First-principles data

* AgReO₄ scheelite: RPBE (remark: doubtful) hole mass (harmonic mean over directions) 3.415 m_e
* HfZrSi2O8 in P2: TPSS hole mass (harmonic mean over directions) 1.421 m_e